| compound | symmetry | case | functional | result |
|---|---|---|---|---|
| OsKOCl4 | C2/m, monoclinic | free-standing 2D crystal, 2 layers | r²SCAN | theoretical bandgap 0.00 eV |
| Hg3S2Se | Cmc2_1, orthorhombic | - | r²SCAN | formation energy per atom -0.23 eV atom⁻¹ |